Computed values

formula, space group, method, remark, energy relative to the composition-weighted average of WTlOBr4 and WTlOI4 in their C2/m forms [meV per atom]
WTlOI3Br, "Cm, monoclinic", PET-MAD-S 1.6 (machine-learned potential), doubtful: it includes the strain energy of another functional's geometry, 0.344